First-principles data

Task: estimate the hybrid DFT (HSE06) result for a W substitutional on B in zinc-blende BP [F-43m] (charge state -1) (remark: from a small supercell, whose images affect the defect strongly).
Answer: d(W–P) for the 4 closest P atoms 2.21 Å and W–P bond-stretching stiffness for each of the 4 P atoms closest to W 21.4 eV/Å²